Hg$_{3}$Mg$_{3}$S$_{4}$Se$_{2}$ in No. 156 / PET-OMAD-S (machine-learned potential) / E$_{form}$: -0.8 eV/atom
Ca$_{2}$Ba$_{2}$As$_{2}$O in No. 139 / MS-PBEl / reciprocal of the direction-averaged inverse hole effective mass: 0.298 m₀